## trigonal Ga2SeTe [P3m1, #156], P3m1 configuration, 33% heteroatomic pairs
vdW-DF-cx results
remark: doubtful: it includes the strain energy of another functional's geometry
E_f: -0.40 eV atom⁻¹

## PdSe5SF2 [P1]
r²SCAN+rVV10 results
E_f: -0.51 eV atom⁻¹

## rhombohedral magnesium gallium nitride Mg2GaN [R-3m, #166]
hybrid DFT (HSE06) results
E_f: -0.42 eV atom⁻¹

## monoclinic Co3FeNi4 intermetallic [Cm, #8]
PET-OMat-S (machine-learned potential) results
E_f: -0.01 eV atom⁻¹

## trigonal Hg2S5SeZn4 [P3m1, #156]
DFT (PBEsol) results
E_f: -0.55 eV atom⁻¹

## tetragonal Zr5Cu3 intermetallic [P4/mmm, #123]
DFT (r2SCAN) results
E_f: -0.12 eV atom⁻¹

## MoWIr6Ge8 [R3]
MACE-MPA-0 (machine-learned potential) results
E_f: -0.14 eV atom⁻¹

## monoclinic Ge2PbTe4Tl2 [C2/m, #12]
DFT (PBEsol) results
E_f: -0.17 eV atom⁻¹

## trigonal titanium vanadium indium silicide TiV3In2Si2 [P3m1, #156]
DFT (PBEsol) results
E_f: -0.01 eV atom⁻¹

## hexagonal CaINSr [P-6m2, #187], P3m1 configuration, 0% heteroatomic pairs
PBEsol+D3 results
remark: doubtful: it includes the strain energy of another functional's geometry
E_f: -1.61 eV atom⁻¹

## monoclinic zirconium platinum silicide Zr4PtSi4 [C2/m, #12]
DFT (PBEsol) results
E_f: -1.09 eV atom⁻¹

## monoclinic BiBrCaS2 [C2/m, #12]
DFT (PBEsol) results
E_f: -1.29 eV atom⁻¹

## monoclinic CFeSi [C2/m, #12], ferromagnetic
RPA@PBEsol results
remark: doubtful: it includes the strain energy of another functional's geometry
E_f: 0.34 eV atom⁻¹

## Lu2CuO4 [I4/mmm]
SevenNet-l3i5 (machine-learned potential) results
E_f: -2.72 eV atom⁻¹

## Ba5B3O9F [Cm]
DFT (PBEsol) results
E_f: -2.96 eV atom⁻¹

## tetragonal indium bismuth selenide In4BiSe3 [I4/mmm, #139]
PET-MAD-S 1.6 (machine-learned potential) results
E_f: -0.44 eV atom⁻¹